1T-SSeTi by r2SCAN+D4 → V/N 20.9 Å3/atom
Ti4TaIr in P4/mmm, (110) surface, slab: large by RPBE → RPBE-calculated oxygen adsorption energy ΔE_O* -3.033 eV
Zr4Cu3 in I4/mmm by DFT-r2SCAN → V/N 18.2 Å3/atom
tetragonal Ba4CuO12W2Y in P4/mmm, #123 by DFT-r2SCAN → surface oxygen vacancy formation energy 3.49 eV
rhombohedral O6Sn3W in R-3, #148, carriers: electrons by DFT-HSE06 → HSE06 conduction-band effective mass in the light-mass direction 0.88 m_e, effective mass m* of electrons along the axis of largest mass from the HSE06 hybrid functional 0.90 m_e, assured conduction-band density of states effective mass at the HSE06 level 1.78 m_e, electron complexity factor (HSE06) 2.8, assured N_v*K* for electrons (HSE06) 2.8, minimum same-k energy spacing from the lowest conduction band to the next near the conduction band minimum in HSE06 0.37 eV
Na2BeSiO4 in Pca21, neutral O vacancy, O-rich by DFT-r2SCAN → E_form 6.40 eV
monoclinic C3Hf2Mo2 (101) in C2/m, #12 by DFT-r2SCAN → electron work function 3.80 eV
cubic Ga4Mn in Im-3m, #229 by DFT-r2SCAN → net magnetic moment μ 0.00 μB per atom
hexagonal Ge2V in P6_222, #180 by DFT-r2SCAN → bulk modulus B_0 145 GPa
tetragonal AlNi8 in I4/mmm, #139 by DFT-r2SCAN → net magnetic moment μ 0.45 μB per atom
Zr63Cu in Im-3m by DFT-r2SCAN → calculated bandgap energy 0.00 eV
triclinic Cu5Pt6 in P1, #1 by DFT-r2SCAN → V/N 13.8 Å3/atom
rhombohedral CdPb3Se4 in R-3m, #166, neutral V_Pb center, Pb-rich by r2SCAN+rVV10 → E_form 1.41 eV
orthorhombic Ni5Ta2 (110) in Ibam, #72 by DFT-r2SCAN (remark: on (110), next to Ni) → ΔE‡_diss(CH4*, r²SCAN) 0.75 eV, r²SCAN barrier height E_b for dissociative chemisorption of gaseous CH4 0.623 eV, dissociative chemisorption energy of CH4 with fragments on neighbouring sites at the r²SCAN level -0.06 eV, E_TS for CH4 dissociation in r2SCAN 0.62 eV
tetragonal AgDySb2 (112) in P4/nmm, #129 by DFT-r2SCAN → r2SCAN-calculated oxygen adsorption energy ΔE_O -0.562 eV, adsorption energy of OOH calculated with the r²SCAN functional 2.36 eV, atomic oxygen adsorption energy minus OOH adsorption energy from the r²SCAN meta-GGA -2.92 eV
tetragonal Hg5Te8Tl2 in I-4m2, #119, Na_Hg center by a hydrogen-like model (on r2SCAN+rVV10's band mass) (remark: a hydrogen-like estimate) → deepest defect energy level (above the VBM or below the CBM, whichever is closer) 0.00 eV, donor ionization energy ΔE_D from the conduction band edge 0.00 eV